DFT results

| compound | space group | case | theory | remark | result |
|---|---|---|---|---|---|
| clean (001)-oriented C54 TiSi2 surface | - | O atom (bonded to Si and Ti of the surface) of reacted O2 (split into 2 × O (on Si and Ti)), coverage 0.64 × 10¹⁴ cm⁻² | PBEsol ΔSCF on r²SCAN+rVV10 geometries | not checked against measurements; the thin slab distorts; the surface is metastable, as it has a lower form; other products may be lower | work-function-corrected O 1s binding energy shift vs. O with 2 bonded H neighbours in H2O vapour (Φ of the adsorbate-free surface added) -5.78 eV |
| a-InGaZnO4 cooled at a rate of 3 × 10¹² K/s | - | O atom (of a hydroxyl; neighbours Ga at 1.91 Å (which has 5 O), In at 2.31 Å (3 O); H at 0.967 Å; 0.97 Å from the defect) at interstitial H (charge -1; as a hydroxyl; nearest metals Ga at 2.4 Å, In at 2.6 Å, Ga at 2.7 Å, Ga at 2.9 Å and Zn at 3.1 Å) | LAK ΔSCF on r²SCAN geometries | a learned potential made the glass; metals trap two of the electrons, and in HSE06 such forms are almost never as stable as charge +1; without the cell's charged background, about 0.2 eV higher per unit of positive charge | O 1s core-level binding energy shift relative to the O average in the defect-free film 0.81 eV |
| quartz (SiO2) | #154 | nearest-neighbor O_i–P_Si pair, charge +1, atom: O with 1 O at 1.47 Å and 1 P at 1.58 Å, part of the defect | PBEsol ΔSCF on r²SCAN geometries | such values missed their lab check; less sure, as charge may have moved towards the hole | ΔBE(O 1s) vs. defect-free bulk 3.09 eV |
| α-Al2O3 | - | nearest-neighbor V_Al–Ga_Al pair, charge -3, atom: O with 2 Al at 1.76 to 1.83 Å and 1 Ga at 1.80 Å, 1.8 Å from the defect | HSE06 ΔSCF on r²SCAN geometries | such values missed their lab check | ΔBE(O 1s) vs. defect-free bulk -1.92 eV |
| Al0.25Ga0.75N(0001)–Al2O3 interface structure | - | O atom (bonded to 3 Al at 1.74 to 1.84 Å; 2.8 Å from the defect's centre; 5.1 Å into the amorphous Al2O3 from the interface at the Ga face (0001) of Al0.25Ga0.75N) at an O vacancy (charge 0; 3.2 Å into the amorphous Al2O3 from the interface at the N face (000-1) of Al0.25Ga0.75N) in a stack | HSE06 ΔSCF | atoms' shifts narrowly missed their lab check; one small model of the interface; the glass has partly ordered | O 1s chemical shift from the average binding energy in the bulk-like region of the amorphous Al2O3 in the absence of the defect 0.13 eV |
| alpha-quartz GeO2 | - | nearest-neighbor H_i–V_O pair, charge +1, atom: O with 1 H at 1.01 Å and 2 Ge at 1.87 to 1.95 Å, 1.0 Å from the defect | HSE06 ΔSCF on r²SCAN geometries | such values missed their lab check | ΔBE(O 1s) vs. defect-free bulk 2.59 eV |
| monoclinic HfO2 | - | Sn_Hf, charge 0, atom: O with 3 Hf at 2.11 to 2.20 Å and 1 Sn at 2.39 Å, 2.4 Å from the defect | PBEsol ΔSCF on r²SCAN geometries | such values missed their lab check | O 1s binding energy shift with respect to the corresponding site in the pristine bulk -0.28 eV; ΔE_B(O 1s) relative to the perfect-crystal O site average -0.04 eV |
| non-crystalline Ga2O3 | - | O atom (neighbours Ga at 1.85 Å (which has 4 O), Ga at 1.86 Å (3 O), Ga at 1.95 Å (5 O); 2.91 Å from the defect) at an O vacancy holding one H (charge +1; as H on metal; the missing O was bonded to 3 Ga; nearest metals Ga at 1.7 Å, Ga at 2.5 Å, Ga at 2.6 Å, Ga at 3.6 Å and Ga at 3.6 Å) | HSE06 ΔSCF on r²SCAN geometries | not checked against measurements; a learned potential made the glass; includes a lasting rearrangement of the glass; without the cell's charged background, about 0.2 eV higher per unit of positive charge | O 1s core-level binding energy shift relative to the O average in the defect-free film 0.32 eV |
| amorphous Ga-Zn oxide (Ga:Zn = 2:1) | - | O atom (neighbours Ga at 1.86 Å (which has 4 O), Ga at 1.95 Å (5 O), Ga at 1.99 Å (3 O); 2.07 Å from the defect) at an O vacancy holding two H (charge 0; as two H on metals; the missing O was bonded to 3 Ga; nearest metals Ga at 1.6 Å, Ga at 2.2 Å, Ga at 3.1 Å, Zn at 3.2 Å and Ga at 3.3 Å) | HSE06 ΔSCF on r²SCAN geometries | not checked against measurements; a learned potential made the glass | O 1s core-level binding energy shift relative to the O average in the defect-free film 0.50 eV |
| p(2×2) asymmetric-dimer reconstruction of clean Si(100) | - | O atom (in Cl2MoO; bonded to Mo, and to Si of the surface) of reacted MoOCl4 (split into Cl2MoO (on Si) and 2 × Cl (on Si)), coverage 0.85 × 10¹⁴ cm⁻² | r²SCAN ΔSCF on r²SCAN+rVV10 geometries | not checked against measurements; other products may be lower; less sure, as electrons probably drifted into a level that the hole pulls down | chemical shift ΔE_b of the oxygen 1s binding energy relative to oxygen bonded to molybdenum in MoOCl4 vapour -2.70 eV; core-hole screening part of the O 1s CLS relative to O bonded to Mo in an isolated MoOCl4 molecule -1.62 eV |
| pristine Cu(111) | - | O atom (bonded to O, and to 2 Cu of the surface; one of 2 alike) of intact adsorbed O2, coverage 1.14 × 10¹⁴ cm⁻² | r²SCAN ΔSCF on r²SCAN+rVV10 geometries | not checked against measurements | work-function-corrected O 1s binding energy shift vs. O with 2 bonded H neighbours in H2O vapour (Φ of the adsorbate-free surface added) -4.84 eV; O 1s binding-energy shift excluding final-state relaxation, with the pre-adsorption surface work function added (reference: O bonded to 2 H in gas-phase H2O) 1.42 eV; screening contribution ΔE_scr to the O 1s XPS shift from O with 2 H nearest neighbours in H2O vapour, after adding the surface's pre-adsorption work function -6.26 eV |
| SiO2-covered Si(001) (model #2) | - | O atom (bonded to 2 Si at 1.61 to 1.62 Å with an angle of 144°; 2.0 Å into the amorphous SiO2 from the interface) in a stack | r²SCAN ΔSCF on HSE06 geometries | atoms' shifts narrowly missed their lab check; one small model of the interface | E_B − ⟨E_B⟩ for O 1s (average taken inside the amorphous SiO2) -0.01 eV |